compound & symmetry & case & theory & average surface energy [J/m^2] & isotropic part of the mean tensile surface stress [N/m] \\
\hline
SrMg$_2$MnN$_4$ & Pmn2$_1$, no. 31 & (100) surface, terminated by a half layer of N, with Mg beneath and, on the other side, terminated by a half layer of N, with SrMnN$_2$ beneath & r2SCAN & 1.43 & 0.8 \\
Fe$_3$NiAl$_4$ & P4/mmm, no. 123 & (001) surface, Fe-terminated, with Al, Fe, Al and Ni beneath and, on the other side, Al-terminated, with Fe, Al and Ni beneath & r2SCAN & 2.47 & 0.3 \\
Mg$_8$Ga & I4/mmm, no. 139 & (100) surface, Mg$_2$Ga-terminated, with 2 Mg beneath and, on the other side, terminated by 2 Mg, with Mg beneath & r2SCAN & 0.79 & 0.8 \\
Y3MgRuIr2Zn2 & Amm2 & (011) surface, ending in Mg over YRuZn and, on the other side, ending in Ir over Y & r2SCAN & 1.39 & 1.3 \\